First-principles data

crystal; symmetry; case; theory; remark; result
Nb3 Ni2 (110); I4/mmm, #139; t_film = 9.0 Å; DFT (r2SCAN); -; "nearest-neighbor distance averaged over all atoms 2.551 Å; film thickness t from the outermost nuclear positions 6.935 Å; shortest interatomic distance d_min 2.446 Å"
full-Heusler Sr2AuBi (110); -; t_film = 5.6 Å; DFT (r2SCAN); -; ionisation energy 3.17 eV
Li1 S2 Y1 (101); I4_1/amd, #141; t_film = 9.7 Å; DFT (PBEsol); -; ionisation energy 5.85 eV
In2S3 (indium sulphide); -; S-site Br (Br_S) (site 3 of 3) in a sheet, 1-in-12 replacement; r2SCAN+D4; doubtful; "net spin magnetisation per cell 0.332 μ_B; largest atomic spin magnetic moment 0.070 μ_B"